Simulation summary

According to r2SCAN, BaBiP2O8 in No. 147 has an in-plane (ab) hole effective mass of 18 m₀.
According to r²SCAN with HSE06 band edges, nickel replacing tungsten (Ni_W) in W2Ag3Na3O6F6 in No. 148 (host decomposition products as atomic reservoirs) has an energy of formation for net charge -4 with the electron chemical potential at the VBM of 13.66 eV.
At the HSE06 with spin–orbit coupling level, electrons in Re2SbO6 in No. 15 shows a thermopower at 300 K for a doping level of 1e+18 cm⁻³ of -5 μV K⁻¹, a thermopower at 300 K for a doping level of 1e+19 cm⁻³ of -5 μV K⁻¹, a thermopower at 300 K for a doping level of 1e+20 cm⁻³ of -6 μV K⁻¹ and a thermopower at 300 K for a doping level of 1e+21 cm⁻³ of -6 μV K⁻¹.
According to r²SCAN with spin–orbit coupling, MnKAsCl6 in No. 149 has a local orbital moment on Mn for spin quantisation along the c axis of 0.005 μB and an orbital moment of Mn for a-axis magnetisation of 0.005 μB.
At the r2SCAN level, the 193Ir Mössbauer spectrum of PtIrRuTi in No. 47 shows an Ir Mössbauer ΔE_Q of -0.71 mm/s, an iridium electric field gradient (V_zz) of -4.44 ×10²¹ V/m² and an EFG asymmetry (Ir) of 0.45.
At the r²SCAN with HSE06 band edges level, niobium on the scandium site (Nb_Sc) in wolframite-type scandium niobate shows a FWHM at 300 K of the luminescence from hole capture by a centre of charge +1 of 0.60 eV.
At the r2SCAN level, the 193Ir Mössbauer spectrum of IrCoLi4O6 in No. 5 shows an Ir Mössbauer ΔE_Q of 3.81 mm/s, an iridium electric field gradient (V_zz) of 24.4 ×10²¹ V/m² and an EFG asymmetry (Ir) of 0.31.
According to r2SCAN, half-Heusler CdLiAs in No. 216 (remark: signs depend on the cell's orientation) has a piezoelectric strain coefficient d14 of 0.2 pC/N.
At the r2SCAN level, IrSr2N2 in No. 139 shows an Ir NQCC (absolute value) of 1441 MHz and an Ir NQR frequency ν_NQR (highest line) of 720 MHz.
At the r²SCAN+rVV10 level, Cd(0001)/LiTaO3(11−20) shows an interface distance d_int of 2.24 Å.
At the r2SCAN level, Rh2NiSn in Fm-3m shows a rhodium 4d density of states at the Fermi energy per eV per rhodium atom of 0.46, a nickel 3d density of states at the Fermi energy per eV per nickel atom of 1.00, a tin 5s density of states at the Fermi energy per eV per tin atom of 0.008 and a tin 5p density of states at the Fermi energy per eV per tin atom of 0.10.
At the r²SCAN with spin–orbit coupling level, ZnFe3Nb2 in No. 166 shows a local orbital moment on Fe for spin quantisation along the c axis of 0.048 μB and an orbital moment of Fe for a-axis magnetisation of 0.047 μB.
At the r²SCAN+rVV10 and r²SCAN level, BiCaS2F in No. 129 shows an electron polaron effective mass of 0.24 m₀.
According to r²SCAN+rVV10, CuCl(110) (F-43m)/Si3Ge(112) (P-4m2) [diamond structure (110)] has a dipole-induced energy shift at the interface of -0.47 eV.
At the r²SCAN shifted to the HSE06 gap level, OsCuAc2O8 in No. 2 shows a coefficient of direct absorption for 589 nm light of 14 per μm.
At the r²SCAN+rVV10 level, Bi3La5 in No. 193 shows a magnetic moment of 0.20 Bohr magnetons per atom.